First-principles data

r2SCAN meta-GGA gives FeGa2Si [P63/mmc] (-3.6% biaxial strain in the (0001) plane, other dimensions held) a minimum optical phonon frequency ω_min at the Γ point (imaginary modes negative) of 118.0 cm^-1.
HSE06 hybrid DFT predicts that Zr2Si2TeSe [P4mm] (under biaxial strain of -2% in the (110) plane) has a minimum optical phonon frequency ω_min at the Γ point (imaginary modes negative) of 92.47 cm^-1.
MACE-MPA-0 (machine-learned potential) gives Hf2IrAl3 [R-3m] a minimum optical phonon frequency ω_min at the Γ point (imaginary modes negative) of 57.03 cm^-1.
PET-MAD-S 1.6+D3(BJ) (machine-learned potential) gives HgZn3S3Te [R3m] a minimum optical phonon frequency ω_min at the Γ point (imaginary modes negative) of 16.29 cm^-1.
GGA-PBEsol gives BeZnSe2 [P-4m2] a minimum optical phonon frequency ω_min at the Γ point (imaginary modes negative) of 97.74 cm^-1, an average electronic part of the relative permittivity of 6.701, an isotropically averaged refractive index n(λ → ∞) of 2.589 and a double refraction (ne − no) of 0.020.
optPBE-vdW gives InGa4N2As3 [R3m] (under 6 GPa pressure) a minimum optical phonon frequency ω_min at the Γ point (imaginary modes negative) of 24.46 cm^-1.
HSE06 hybrid DFT gives MgVO3 [Cmcm] (-3% axial strain along [001] at fixed cross-section) a minimum optical phonon frequency ω_min at the Γ point (imaginary modes negative) of 91.72 cm^-1.
PET-OMAD-S (machine-learned potential) gives Zr3Ti2Zn [P4/mmm] a minimum optical phonon frequency ω_min at the Γ point (imaginary modes negative) of 81.06 cm^-1.
PET-OMat-S (machine-learned potential) gives Pb5S4Te [R-3m] (under biaxial strain of -1% in the (11-20) plane) a minimum optical phonon frequency ω_min at the Γ point (imaginary modes negative) of 15.06 cm^-1.
HSE06 hybrid DFT predicts that NaGaAs [C2/m] (-3% biaxial strain in the (001) plane) has a minimum optical phonon frequency ω_min at the Γ point (imaginary modes negative) of 79.65 cm^-1.
GGA-PBEsol predicts that Pb7S3Se4 [R3m] has a minimum optical phonon frequency ω_min at the Γ point (imaginary modes negative) of 25.48 cm^-1, a κl,avg (300 K) of 1.433 W/(m·K), a lattice thermal conductivity perpendicular to the c axis at 300 K of 1.413 W/(m·K), a κph ∥ c at 300 K of 1.472 W/(m·K) and an average lattice thermal conductivity of the isotopically pure crystal at 300 K of 1.435 W/(m·K).
HSE06 hybrid DFT gives Mg3RhGa2 [Immm] ([100] axis strained uniaxially by +1%) (remark: doubtful: it relaxed to a cell whose proportions differ from the given one's by over 8%) a minimum optical phonon frequency ω_min at the Γ point (imaginary modes negative) of 72.34 cm^-1.
GGA-PBEsol predicts that PdO2F [C2221] has a minimum optical phonon frequency ω_min at the Γ point (imaginary modes negative) of 117.5 cm^-1.
r2SCAN meta-GGA predicts that RbK2LaBr6 [R3] has a minimum optical phonon frequency ω_min at the Γ point (imaginary modes negative) of 35.63 cm^-1, an average electronic part of the relative permittivity of 2.548, an isotropically averaged refractive index n(λ → ∞) of 1.596 and a double refraction (ne − no) of -0.003.
HSE06+D3 predicts that TiClI3 [P63mc] (at 3 GPa) has a minimum optical phonon frequency ω_min at the Γ point (imaginary modes negative) of 10.78 cm^-1.
r2SCAN meta-GGA predicts that BaPdHgGa [R3m] has a minimum optical phonon frequency ω_min at the Γ point (imaginary modes negative) of 64.82 cm^-1.
r2SCAN meta-GGA predicts that Ga2Al2AsSb3 [R3m] (in the unit cell of Ga2Al2PSb3) has a minimum optical phonon frequency ω_min at the Γ point (imaginary modes negative) of 40.91 cm^-1.
GGA-PBEsol gives Si3C [Imm2] (under biaxial strain of -3% in the (001) plane) a minimum optical phonon frequency ω_min at the Γ point (imaginary modes negative) of 60.85 cm^-1.
DFT-LDA gives Ca2IrH5 [I4mm] a minimum optical phonon frequency ω_min at the Γ point (imaginary modes negative) of 160.2 cm^-1.
GGA-PBEsol gives Y3Ni2Au [P4/mmm] (on the lattice of Y3Ni2Cu) a minimum optical phonon frequency ω_min at the Γ point (imaginary modes negative) of 55.23 cm^-1.
r2SCAN meta-GGA predicts that AuMg4 [I4/mmm] has a minimum optical phonon frequency ω_min at the Γ point (imaginary modes negative) of 85.79 cm^-1.
GGA-PBEsol predicts that CoAl2 [Fm-3m] has a minimum optical phonon frequency ω_min at the Γ point (imaginary modes negative) of 280.7 cm^-1.
GGA-PBEsol predicts that MgHgTh2N4 [Pmm2] has a minimum optical phonon frequency ω_min at the Γ point (imaginary modes negative) of 53.19 cm^-1.
GGA-PBEsol predicts that CuPt-ordered Ga2AsSb has a minimum optical phonon frequency ω_min at the Γ point (imaginary modes negative) of 48.04 cm^-1, a κl,avg (300 K) of 19.88 W/(m·K), a lattice thermal conductivity perpendicular to the c axis at 300 K of 20.76 W/(m·K), a κph ∥ c at 300 K of 18.12 W/(m·K) and an average lattice thermal conductivity of the isotopically pure crystal at 300 K of 20.26 W/(m·K).
r²SCAN+D3(BJ) predicts that N2S3O [Cc] (under 8 GPa pressure) has a minimum optical phonon frequency ω_min at the Γ point (imaginary modes negative) of 90.58 cm^-1.
r2SCAN meta-GGA predicts that Ta2S5 [C2/c] has a minimum optical phonon frequency ω_min at the Γ point (imaginary modes negative) of 48.31 cm^-1.
GGA-PBEsol predicts that Sc4Al3N7 [R-3m] has a minimum optical phonon frequency ω_min at the Γ point (imaginary modes negative) of 108.5 cm^-1, a κl,avg (300 K) of 19.20 W/(m·K), a lattice thermal conductivity perpendicular to the c axis at 300 K of 19.67 W/(m·K), a κph ∥ c at 300 K of 18.25 W/(m·K) and an average lattice thermal conductivity of the isotopically pure crystal at 300 K of 19.20 W/(m·K).
vdW-DF2 predicts that chalcopyrite ZnSnAs2 (-2.4% axial strain along [001] at fixed cross-section) (remark: doubtful: differences from other cells or methods may come from unequal k-meshes, smearings or other settings) has a minimum optical phonon frequency ω_min at the Γ point (imaginary modes negative) of 52.72 cm^-1.
MACE-MPA-0 (machine-learned potential) predicts that Hf4CoSi [I422] has a minimum optical phonon frequency ω_min at the Γ point (imaginary modes negative) of 68.15 cm^-1.
PET-OMAD-S (machine-learned potential) predicts that Al3As2Sb [I-4m2] has a minimum optical phonon frequency ω_min at the Γ point (imaginary modes negative) of 69.18 cm^-1, a κl,avg (300 K) of 31.72 W/(m·K), a lattice thermal conductivity perpendicular to the c axis at 300 K of 35.91 W/(m·K) and an average lattice thermal conductivity of the isotopically pure crystal at 300 K of 32.08 W/(m·K).
MACE-MPA-0 (machine-learned potential) gives YCd2SbO6 [R3] (+1.5% shear strain between [0001] and [11-20]) a minimum optical phonon frequency ω_min at the Γ point (imaginary modes negative) of 80.23 cm^-1.
GGA-PBEsol predicts that TiNb2Si2 [P4/mbm] has a minimum optical phonon frequency ω_min at the Γ point (imaginary modes negative) of 137.4 cm^-1, a 300 K lattice-scattering resistivity in the basal plane of 32.27 μΩ cm, an e-ph resistivity at 300 K (I ∥ c) of 20.97 μΩ cm, a λe-ph of 0.164 and an electron mean free path at 300 K of 12.19 nm.